{"formula": "tetragonal Rh2NdB2C", "sg": "I4/mmm", "xc": "r2SCAN", "ρλ product along the least favorable axis [×10⁻¹⁶ Ω m²]": 16.2}
{"formula": "LiMnIn2Br5", "sg": "Cmc21", "xc": "HSE06", "calculated band-gap energy [eV]": 2.31}
{"formula": "orthorhombic Ac2CaH8", "sg": "Immm", "xc": "r2SCAN", "E_above_hull [meV atom⁻¹]": 6, "E_coh [eV atom⁻¹]": 3.20, "ρ_calc [g cm⁻³]": 5.89, "E_form (SOC) [eV atom⁻¹]": -0.668}
{"formula": "tetragonal Ag4LaCaSi4", "sg": "P4/mmm", "xc": "r2SCAN", "plasma energy [eV]": 4.27, "root mean square (RMS) electron velocity on the Fermi surface [×10⁵ m/s]": 7.17, "product of resistivity and mean free path [×10⁻¹⁶ Ω m²]": 20.3, "lowest Drude plasma frequency [eV]": 3.93, "largest principal plasma frequency [eV]": 4.42, "resistivity–mean free path product along the best axis [×10⁻¹⁶ Ω m²]": 19.4}
{"formula": "rhombohedral MoNb2Na2S6", "sg": "R32", "xc": "r2SCAN shifted to the HSE06 gap", "refractive index extrapolated to infinite wavelength": 3.13, "high-frequency dielectric constant": 9.81, "n(589 nm)": 3.76, "long-wavelength refractive-index anisotropy": 0.794, "birefringence at a wavelength of 589 nm": 1.411, "threshold energy for direct absorption of 1 per micrometer [eV]": 1.70}
{"formula": "triclinic SrZnMnP2O8", "sg": "P-1", "xc": "r2SCAN+U", "24 component of the elastic stiffness tensor in Voigt notation [GPa]": -6.7, "25 component of the elastic stiffness tensor in Voigt notation [GPa]": 6.2, "26 component of the elastic stiffness tensor in Voigt notation [GPa]": 5.6, "34 component of the elastic stiffness tensor in Voigt notation [GPa]": 5.8, "35 component of the elastic stiffness tensor in Voigt notation [GPa]": 5.9, "36 component of the elastic stiffness tensor in Voigt notation [GPa]": 3.3}
{"formula": "rhombohedral Al2PtCa", "sg": "R3m", "xc": "r2SCAN", "Fermi-level DOS projected onto Ca 3d orbitals (per eV per Ca atom)": 0.36, "Fermi-level DOS projected onto Pt 5d orbitals (per eV per Pt atom)": 0.16, "Fermi-level DOS projected onto Al 3p orbitals (per eV per Al atom)": 0.40}
{"formula": "triclinic Mo5Fe3Co2Sr10O30", "sg": "P-1", "xc": "r2SCAN+U", "m_e* (DOS) [m_e]": 4.4, "effective DOS N_c (T = 300 K) [cm⁻³]": 2.3e+20, "spacing of the two lowest conduction bands in the spin channel of the CBM [eV]": 0.00, "density-of-states mass m_d* for holes [m_e]": 15, "effective density of states at the valence band edge at 300 K [cm⁻³]": 1.5e+21, "energy offset ΔE to the next same-spin valence band [eV]": 0.01}